Simulation summary

ωB97M-V//ωB97X-D3(BJ) gives electron-impact cracking of GaHF2 gas to GaF2⁺ + H + 2e⁻ (remark: not checked against measurements) a thermochemical threshold energy at 0 K of 12.64 eV.